Simulation summary

diamond cubic Si [Fd-3m], Bi on Si's site next to S on Si's site, charge +1 by r²SCAN (remark: such values missed their lab check; one k-point can split like atoms by about 0.3 eV; the frozen core may make Si's shifts 10 to 20% too large) → initial-state contribution to the Si 2p XPS binding-energy shift from the pristine crystal, averaged over 3 atoms 2.6 Å from the defect centre 1.18 eV, initial-state contribution to the Si 2p XPS binding-energy shift from the pristine crystal, averaged over 2 atoms 3.7 Å from the defect centre 0.23 eV, Si 2p binding energy shift from the defect-free crystal in the initial-state approximation, for one atom 3.8 Å from the defect centre (lower value of 2 site types at this distance) 0.22 eV, mean Si 2p BE shift vs. defect-free bulk in the initial-state approximation (5 atoms 3.8 Å from the defect centre, higher-valued of 2 groups at this distance) 0.45 eV, initial-state contribution to the Si 2p XPS binding-energy shift from the pristine crystal, averaged over 3 atoms 4.3 Å from the defect centre 0.26 eV, initial-state contribution to the Si 2p XPS binding-energy shift from the pristine crystal, averaged over 3 atoms 4.9 Å from the defect centre 0.26 eV